Simulation summary

* Ga dangling bond (backed by three As) with Si in place of the Ga near the interface of Al2O3 on In0.5Ga0.5As(110), 1.1 Å into the In0.5Ga0.5As from interface 1, its upper (110) face against Al2O3: HISS (remark: one site in one model; a hybrid's energy for a metal is a doubtful reference; not checked against measurements) passivation reaction energy (negative if exothermic) exchanging atoms with Si and α-Ga (Fermi level at mid-gap of In0.5Ga0.5As) 1.26 eV